Calculated properties

HSE06-D3(BJ)//r2SCAN+rVV10 with a ωB97M-V cluster correction predicts that the etch step (*O)3Si(NH2) + HF(g) → (*O)2SiF(NH2) + *OH (HF breaking the Si-O back bond) on (101) face of α-cristobalite SiO2 carrying 4.9 NH2 per nm² (A_cell = 1.63 nm²) (remark: r2SCAN+rVV10 missed its lab check on barriers; a higher saddle may lie on the way; the saddle covers only a later part of the step; the surface is metastable, as it has a lower form) has an activation barrier (from the adsorbed state) of 1.45 eV and a transition-state energy (relative to the separated reactants) of 0.80 eV.